Simulation summary

- ordered Y₂Se₀.₅Te₂.₅ (C2/m, No. 12), ε_biax = +2.4% in the (010) plane: r²SCAN+SOC density of electronic states g(E) within roughly 0.2 eV on either side of the Fermi level 0.077 states/eV per atom
- ZrNb2N (P4/nmm): vdW-DF2 density of electronic states g(E) within roughly 0.2 eV on either side of the Fermi level 0.794 states/eV per atom
- ordered Cd₀.₇₅Hg₀.₂₅S (Pm3̄m, No. 221): MS-PBEl density of electronic states g(E) within roughly 0.2 eV on either side of the Fermi level 0.128 states/eV per atom
- Zr₄RuPd (P4/mmm, No. 123): mBEEF density of electronic states g(E) within roughly 0.2 eV on either side of the Fermi level 0.778 states/eV per atom
- TiAu₆Zn (P4/mmm, No. 123): vdW-DF-C09 density of electronic states g(E) within roughly 0.2 eV on either side of the Fermi level 0.842 states/eV per atom, maximum local spin moment 0.000 Bohr magnetons
- Np2Rh2In (P4/mbm): PBEsol+SOC density of electronic states g(E) within roughly 0.2 eV on either side of the Fermi level 2.240 states/eV per atom, maximum local spin moment 2.809 Bohr magnetons, magnitude of the largest atomic orbital magnetic moment 2.688 Bohr magnetons
- ordered Zn₄Al₀.₅Ga₀.₅ (C2/m, No. 12), ε_biax = -1.5% in the (001) plane: HISS density of electronic states g(E) within roughly 0.2 eV on either side of the Fermi level 0.239 states/eV per atom, direction-averaged in-plane stress σip (positive for tension) -0.743 GPa
- rock-salt InAs (Fm3̄m, No. 225), under an applied pressure of 3 GPa: BLYP density of electronic states g(E) within roughly 0.2 eV on either side of the Fermi level 0.657 states/eV per atom, ⟨vF⟩ 7.562 10⁵ m/s
- PtMo₂Se₄Te₂ (P6̄m2, No. 187): PBEsol+SOC density of electronic states g(E) within roughly 0.2 eV on either side of the Fermi level 0.243 states/eV per atom
- Hf₂TaSe₆ (R3̄, No. 148), ε_biax = -1.6% in the (0001) plane: HSE06+D3(BJ) density of electronic states g(E) within roughly 0.2 eV on either side of the Fermi level 0.293 states/eV per atom
- Ti₃Cr₂C₂N₃ (I4mm, No. 107): r2SCAN density of electronic states g(E) within roughly 0.2 eV on either side of the Fermi level 0.245 states/eV per atom, spin polarization ratio near the Fermi energy 16.85 %, maximum local spin moment 2.783 Bohr magnetons
- TiNb2Pb (P42/mmc): HISS density of electronic states g(E) within roughly 0.2 eV on either side of the Fermi level 0.571 states/eV per atom, spin polarization ratio near the Fermi energy -6.61 %, maximum local spin moment 1.140 Bohr magnetons